First-principles data

Pd₄ScAs₂ (P4₂/mnm), Si_{As} center, 1 in every 8 substituted
functional: r²SCAN
electronic density of states near the Fermi level (within about 0.4 eV): 0.541 states/eV per atom

ordered PtSe₁.₅Te₀.₅ (Pm), Bi_{Te} center, 1 in every 4 substituted
functional: r2SCAN+D3(BJ)
electronic density of states near the Fermi level (within about 0.4 eV): 0.231 states/eV per atom

Na2CS3 (C2/c), Zn substituting for Na, 1 in 12
functional: r²SCAN
calculated widest band gap in the vicinity of the Fermi level: 1.419 eV
calculated HOMO-LUMO gap: 0.000 eV

Sn₂Si₃C₂Ge₃ (I-4m2)
functional: MACE-MPA-0 (machine-learned potential)
remark: doubtful: it relaxed to a cell whose proportions differ from the given one's by over 8%
lowest optical phonon frequency at Γ (imaginary shown as negative): 52.11 cm-1